formula & system & functional & remark & result \\
\hline
decomposition of surface-bound AlH$_{3}$ to surface-bound AlH$_{2}$ and hydrogen adatom on Ru(0001) & - & rev-vdW-DF2 & this method puts whole depositions too far uphill & reaction energy relative to isolated adsorbed species, without coadsorbate interactions -0.03 eV \\
Mo(110) (clean surface) & reaction [CH3S]* + MoCl5 → Cl* + [CH3S]MoCl4 at a full inhibitor layer of methanethiol (bound by MeSH → CH3S* + ½ H2; 7.8 per nm²), 1.54 nm² cell & optB88-vdW//r2SCAN+rVV10 & not checked against measurements; the separated products may be too high & reaction energy between isolated reactants and isolated products -0.39 eV \\